| crystal | symmetry | case | functional | nearest-neighbor Sn-Ge distance (charge state 0) [angstrom] | off-centre displacement of the Sn atom at charge 0 [angstrom] | nearest-neighbor Sn-Ge distance (charge state -1) [angstrom] | off-centre displacement of the Sn atom at charge -1 [angstrom] | nearest-neighbor Sn-Ge distance (charge state -2) [angstrom] | off-centre displacement of the Sn atom at charge -2 [angstrom] |
|---|---|---|---|---|---|---|---|---|---|
| alpha-GeTe | R3m | Sn on Te's site | HSE06 | 2.80 | 0.34 | 2.77 | 0.10 | 2.74 | 0.11 |